First-principles data

Bi2Ge3O9 (P6_3/m), Be substitutional on Bi (Be_{Bi}), 1 in 4; DFT (PBEsol); theoretical widest band gap in the vicinity of the Fermi level: 3.511 eV; theoretical gap between the highest occupied and lowest unoccupied levels: 0.000 eV
CaPt3PdB (P6/mmm), Sr substituting for Ca (18-fold site), 16.7% Sr; vdW-DF3-opt1; density of states within about 0.4 eV of the Fermi energy: 0.435 states/eV per atom
AlBiS2 (R-3m), (11-20) surface, 10.5 Å film; DFT (r2SCAN); ionisation energy: 5.08 eV
gold indium silicide Au4InSi (P-1), (100)-oriented surface, 8.9 Å film; DFT (LDA) (remark: doubtful: the cells may differ in a second way, such as a distortion that only some of them made, so their differences needn't come from the stated change); work function φ: 4.90 eV
intermetallic ScAuAgGa (F-43m), (110)-oriented surface, 9.2 Å film; TM; work function φ: 4.04 eV
iron silicide FeSi (Pm-3m); rMS-RPBEl (remark: doubtful: it includes the strain energy of another functional's geometry); E_form: -0.49 eV/atom [measured: FeSi (P213): formation enthalpy -19 kcal/mol, or -0.412 eV/atom (298 K)]
lanthanum lead oxide LaPbO (P4/nmm); hybrid DFT (HSE06) (remark: doubtful); density of states within about 0.4 eV of the Fermi energy: 0.208 states/eV per atom
Ag2CdSiTe4 (I-42m); hybrid DFT (HSE06); E_form: -0.28 eV/atom